First-principles data

compound	experiment	functional	remark	density [g/cm³]	mean distance to the nearest neighbour [Å]	lattice constant a [Å]	lattice constant c [Å]	mean distance from the Fe site to its 6 nearest neighbours [Å]
lithium niobate-type FeO3Ti	density 4.9 g/cm³ (wangdaodeite (LiNbO3 type)), a = 5.124, c = 13.733 Å (LiNbO3-type, natural grains in shocked meteorite, electron diffraction)	PBE	not the ground state	4.798	1.933	5.106	13.95	2.101